Calculated properties

We ran r²SCAN+rVV10 on the ferroelectric o-phase (Pca21) of bulk ZrO<sub>2</sub> (zero external stress) (remark: not checked against measurements) and found that its spontaneous polarization normal to (111) (counted from cubic fluorite) is 31.7 μC/cm².